Crystal; Symmetry; Functional; Cell volume per atom [Å^3/atom]
Ag3IBr2; Imm2, No. 44; r2SCAN+rVV10; 31.1
Ca3Ag4Al4; I-43m, No. 217; r2SCAN meta-GGA; 22.6
Sr2Mn12As7; P-6, No. 174; r2SCAN meta-GGA; 17.5
Ag2Sn; I4/mmm, No. 139; r2SCAN meta-GGA; 19.9
Rb2Ag2TiSe4; C222; r2SCAN+rVV10; 28.3
CsCaCuBr4; P21/m; r2SCAN+rVV10; 30.9
Ba8Cu3In4N5; Immm, No. 71; r2SCAN+rVV10; 24.9
Rb2VSeS2; C2/m, No. 12; r2SCAN+rVV10; 30.5
KPaWO6; Imma, No. 74; r2SCAN meta-GGA; 17.6
Sc6CSe3; P21/c; r2SCAN meta-GGA; 19.2
CsPb2NpCl8; P-1, No. 2; r2SCAN+U; 34.4
NbMo2; I4/mmm, No. 139; r2SCAN meta-GGA; 16.4
Pd5Cu4Ga; P4/mmm, No. 123; r2SCAN meta-GGA; 13.4
K2PtU3O12; R-3m, No. 166; r2SCAN meta-GGA; 17.9
ScCrPoO6; P-31c, No. 163; r2SCAN meta-GGA; 11.8
Sr2Au4ZnAl3; P-4m2; r2SCAN meta-GGA; 21.3
Ta2MoZn; P4/mmm, No. 123; r2SCAN meta-GGA; 16.3
MnSnF4; C2; r2SCAN+U+rVV10; 15.0
La2Mn3Sb3O14; C2/m, No. 12; r2SCAN+U; 12.7
Zn4AsPI2; I-4, No. 82; r2SCAN+rVV10; 26.0
Sr2RuGa6; P-3m1; r2SCAN meta-GGA; 20.4
Ti5Nb2Au; I4/mmm, No. 139; r2SCAN meta-GGA; 17.0
ZrTi2Ir3; P4/mmm; r2SCAN meta-GGA; 15.7
HfZr2Au; P4/mmm, No. 123; r2SCAN meta-GGA; 21.3
FeRh4Zn3; Pmmm; r2SCAN meta-GGA; 13.3
Hf2MnCo; P4/mmm, No. 123; r2SCAN meta-GGA; 15.6
K2HgGeCl6; R3, No. 146; r2SCAN+rVV10; 27.2
BaZnP2; I4/mmm, No. 139; r2SCAN meta-GGA; 22.8
Mn2TiS6; C2/m; r2SCAN+rVV10; 18.9
MgVGe; P4/nmm, No. 129; r2SCAN meta-GGA; 17.0
Ca2Si3; Cmcm, No. 63; r2SCAN meta-GGA; 21.8
Tl3Y2SbS6; C2/m; r2SCAN+rVV10; 25.7